First-principles data

At the harmonic transition-state theory on optB88-vdW//rev-vdW-DF2 level, the reaction Mo((CH3)3CN)2(N(CH3)2)2* → Mo((CH3)3CN)2(CH3NCH2)(N(CH3)2)* + H* on Mo(110) precovered with 1.1 (CH3)3CN per nm² (periodic surface cell of 1.75 square nanometres) (remark: the same calculation in rev-vdW-DF2 missed its lab check on clean surfaces' barriers; may be too fast, as any rise to the separated fragments isn't counted) shows a log10 of the unblocked reaction probability per gas-surface encounter at 300 °C (no blocking by the layer) of 0.0.
At the scalar-relativistic MP2 level, a two-atom system of uncharged F and Hf in free space (lowest potential curve found, separated-atom asymptote set to zero) (remark: not checked against measurements) shows an energy relative to the separated atoms at R = 0.2 Å of 10146.6 eV, an energy relative to the separated atoms at R = 0.25 Å of 6204.3 eV, an energy relative to the separated atoms at R = 0.3 Å of 4014.8 eV, an energy relative to the separated atoms at R = 0.35 Å of 2665.4 eV, an energy relative to the separated atoms at R = 0.4 Å of 1826.4 eV and an energy relative to the separated atoms at R = 0.45 Å of 1292.0 eV.
According to HSE06 (partly with r2SCAN force constants) + T-matrix and Boltzmann transport, Pt_Si in 4H-SiC (polytype 4H, Si h-site, defect charge -1, spin 2S = 3, no carrier-phonon scattering, orientational average) (remark: the same calculation in r2SCAN missed its lab check on dopants that give free carriers; the defect's scattering is probably a little low; leaves out scattering by the defect's spin or reorientation; from a small supercell, whose images affect the defect strongly) has a number density of defects degrading the 300 K lattice thermal conductivity by 10% of 1.6e+18 per cm³ and a number density of defects degrading the 300 K lattice thermal conductivity by 50% of 3.1e+19 per cm³.
According to r2SCAN, a Ga atom (bonded to 4 O; 3.64 Å from the defect) at an O vacancy holding two H (charge +2; as one H on metal and a hydroxyl; the missing O was bonded to 2 In and 1 Zn; nearest metals In at 2.0 Å, Zn at 2.5 Å, Zn at 2.8 Å, Zn at 3.7 Å and Ga at 4.0 Å) in low-density a-InGaZnO4 model with ρ = 4.75 g·cm⁻³ (remark: not checked against measurements; a learned potential made the glass; includes a lasting rearrangement of the glass; without the cell's charged background, about 0.2 eV higher per unit of positive charge; with the core hole its sign may differ) has an initial-state Ga 1s binding energy relative to the average for gallium in the defect-free film of 0.47 eV and a Ga 1s binding energy shift without final-state effects, relative to the same atom in the absence of the defect of 0.08 eV.
According to r2SCAN+rVV10, a surface Ru atom (bonded to H and 9 Ru; 1.2 Å below the adsorbate-free surface's top heavy atom; one of 2 alike) beside intact adsorbed ZrCp(NMe2)3 on (2×2)-O_hcp/Ru(0001) at θ_O = 0.25 (coverage 0.99 × 10¹⁴ cm⁻²) has a Ru–H bond length of 1.94 angstrom, a shortest Ru–Ru bond of 2.56 angstrom and a Ru-Ru bond length (max) of 2.71 angstrom.
According to ωB97X-D3(BJ), gaseous RuI3 (name: ruthenium triiodide) has a Hirshfeld charge of the ruthenium atom of 0.28 e, an algebraically smallest Hirshfeld charge of an individual iodine atom of -0.12 e, a most positive stockholder (Hirshfeld) charge of any I atom of -0.04 e, a Hirshfeld Nα − Nβ for the Ru atom of 2.29, a lowest Hirshfeld spin population on a single I atom of 0.23 and a highest Hirshfeld spin population among the iodine atoms of 0.24.
According to r2SCAN+rVV10, atomic N adsorbed on amorphous SiO2 with 4.1 Si-CH3 per nm² (coverage 0.69 per nm²) (remark: one small patch, and a learned potential made the glass; at best metastable, as a reacted form is lower in r2SCAN+rVV10; a bond of the surface opens) has an energy cost of deforming the surface to its adsorbed geometry of 3.41 eV, an interaction energy between the distorted adsorbate and distorted surface of -4.29 eV, an adsorption energy contribution from nonlocal vdW correlation of -0.08 eV, a zero-point energy change upon adsorption (ΔZPE) of 0.10 eV and a maximum adsorbate vibrational wavenumber (harmonic approximation) of 1063 cm^-1.
At the HSE06 level, tetragonal (P42/nmc) HfO2 with Mg on 6.25% of the cation sites and Ta on 12.5% of the cation sites (stress-free, one quasi-random Hf26Ta4Mg2O64 cell) (remark: not checked against measurements; the tetragonal cell is distorted, and is tetragonal only on average) shows a smallest pseudocubic lattice constant of 5.054 angstrom, an intermediate pseudo-cubic cell parameter of 5.065 angstrom and a longest pseudocubic lattice parameter of 5.243 angstrom.
At the transition-state theory on PBE0-D3(BJ) level, the gas-phase reaction Zr(iBu)(NMe2)3 → ZrH(NMe2)3 + Me2C=CH2 (remark: not checked against measurements) shows a log10 of the first-order rate coefficient at the high-pressure limit, in s⁻¹, at 200 °C of -0.6, a log10 of the first-order rate coefficient at the high-pressure limit, in s⁻¹, at 300 °C of 1.8 and a log10 of the first-order rate coefficient at the high-pressure limit, in s⁻¹, at 400 °C of 3.5.
According to HSE06, W_Si defect in a free-standing WSi2N4 monolayer (remark: an unsure charge correction; such values missed their lab check) has a transition level ε(-1/-2) measured from the VBM of 3.11 eV, a transition level ε(-1/-2) measured down from the CBM of -0.47 eV and an absolute (-1/-2) transition level (vacuum level = 0) of -2.38 eV.
According to HSE06, In_Al in alpha-Al2O3 (R-3c) (charge +1, spin 1/2, about C1 symmetry, nucleus: Al with 6 O at 1.82 to 1.96 Å, 1.95 Å from the atom with the most spin) (remark: the isotropic part lacks core polarization) has a smallest-magnitude principal value of the ²⁷Al hyperfine tensor of -9.23 MHz, an aluminum-27 A-tensor principal value ranked second by magnitude of -11.3 MHz and an aluminum-27 A-tensor principal value with the largest magnitude of -11.5 MHz.
At the optB88-vdW//r2SCAN+rVV10 level, the reaction O-H* + MoCl5 → O-MoCl4* + HCl at a full inhibitor layer of ethanol (bound by EtOH + OH* → C2H5O* + H2O; 5.9 per nm²), less one molecule per cell, on non-crystalline HfO2 with 6.7 surface OH groups per square nanometer (1.19 nm² periodic slab model) (remark: not checked against measurements; from a constrained structure, not a true saddle; one patch of a glass that a learned potential made) shows an apparent barrier (transition state vs. separated reactants) of -0.45 eV and a ΔETS, inhibited minus uninhibited surface, each at its best site of 1.44 eV.
At the LAK ΔSCF on r2SCAN geometries level, an In atom (neighbours O at 2.02, 2.02, 2.13, 2.15 and 2.17 Å; nearest metal Zn at 3.08 Å; 2.52 Å from the defect) at interstitial H (charge +1; as a hydroxyl; nearest metals In at 2.4 Å, In at 2.5 Å, Ga at 2.6 Å, In at 2.8 Å and In at 3.0 Å) in In-Ga-Zn oxide (amorphous, 2:1:1 metal atomic ratio) (remark: not checked against measurements; a learned potential made the glass; without the cell's charged background, about 0.2 eV higher per unit of positive charge) shows an In 3d core-level shift (CLS) from the mean In binding energy in the pristine film of -0.17 eV.
At the r2SCAN+rVV10 level, the reaction Ru(tmm)(CO)3 → Ru(tmm)(CO)2* + CO (Ru(tmm)(CO)3 = tricarbonyl(trimethylenemethane)ruthenium) at a full inhibitor layer of trimethoxy(propyl)silane (bound by Si(nPr)(OMe)3 + H* → SiC5H13O2* + CH4O; 1.6 per nm²), less one molecule per cell, on non-crystalline Ta2O5 with 4.7 surface OH groups per square nanometer (1.27 nm² periodic slab model) (remark: an unconfirmed saddle; one patch of a glass that a learned potential made; the slab has a lower form) shows a transition-state Ru–O distance (reacting atoms) of 2.74 angstrom and a transition-state Ru–C distance (reacting atoms) of 2.73 angstrom.
At the B2GP-PLYP-D3(BJ)//ωB97X-D3(BJ) level, gaseous ReH4⁺ (triplet, cation of: rhenium tetrahydride) (remark: the singlet is spin-contaminated, so the true gap is probably about twice this) shows a singlet energy relative to the triplet (without ZPE) of 0.49 eV.
At the r2SCAN+rVV10 level, P_Se in GeAsSe (Pnna) shows a Q_Bader(P), q = +1 of -0.21 e, a Q_Bader(P), q = 0 of -0.35 e and a Q_Bader(P), q = -1 of -0.57 e.